Calculated properties

compound  space group  case  functional  remark  result
La5SnTe4  I4/m  -  r²SCAN  -  density of states N(E) averaged over approximately E_F ± 0.2 eV 0.563 states/eV per atom
Nb3WMo2  -  (001) film, about 14 Å thick ({110} on the underlying cubic axes), with Ta for the outermost Mo  MS0  -  density of states N(E) averaged over approximately E_F ± 0.2 eV 0.775 states/eV per atom
Au4AgSn  C2/m, #12  (010) facet, film thickness 13.2 Å  mBEEF  doubtful  density of states N(E) averaged over approximately E_F ± 0.2 eV 0.237 states/eV per atom
TmFe2Si2  I4/mmm, #139  -  MS-B86bl  -  density of states N(E) averaged over approximately E_F ± 0.2 eV 1.442 states/eV per atom; spin polarization near the Fermi level -74.70 %; largest single-site spin moment (m_max) 1.564 Bohr magnetons